First-principles data

formula & symmetry & system & theory & remark & computed band gap [eV] \\
\hline
SrCa$_4$Bi$_2$O$_2$ & Pmm2 & - & r²SCAN0 & - & 2.1 \\
Ti$_2$Sn & P6$_3$/mmc & - & MS0 & - & 0.0 \\
Ti3Mo2 & I4/mmm & - & GGA-PBEsol & - & 0.0 \\
In2AlP3 & P-3m1 & -3% biaxial strain in the (0001) plane & HSE & - & 0.0 \\
VPO5 & P4/nmm & - & vdW-DF2 & - & 1.3 \\
Ti4Ta4SeS3 & I4mm & - & r²SCAN+D3(BJ)-ATM & - & 0.0 \\
LaAgCdAs$_2$ & P3m1 & - & r²SCAN & - & 0.9 \\
ReMoSSe$_3$ & P3m1 & - & HSE06+D3(BJ) & - & 0.0 \\
SrMgZnN$_2$ & I4mm & - & SCAN+rVV10 & - & 0.3 \\
WSi$_5$C$_6$ & P3m1 & - & r²SCAN & - & 0.0 \\
NaScS2 & R3m & - & HSE & - & 2.8 \\
NaGaS$_2$ & P$\bar{3}$m1 & with the lattice vectors of NaAlS$_2$ & HSE & - & 2.5 \\
HfVAl$_6$ & P4/mmm & - & r²SCAN & - & 0.0 \\
Sc2CS & P63/mmc & - & HSE & doubtful & 0.4 \\
Cd$_6$SSe$_4$Te & P3m1 & - & HSE & - & 0.9 \\
TiAgNiAl & F$\bar{4}$3m & - & GGA-PBEsol & - & 0.0 \\